Calculated properties

Compound	Symmetry	Method	Computed band gap [eV]
calcium carbide (CaC2)	No. 136	HSE06	3.25
HgCu2SiTe3S	No. 8	vdW-DF2	0.00